First-principles data

r2SCAN predicts that the (112) surface of La2Pd3AuSn4 (P-4m2) (ending in PdSn over La2PdAuSn2) has a surface energy σ of 0.93 J/m2.
r2SCAN+rVV10 predicts that a (102) slab of ScSbTe3 (Pnma, #62) (Te termination above Sc) has a surface energy σ of 0.34 J/m2.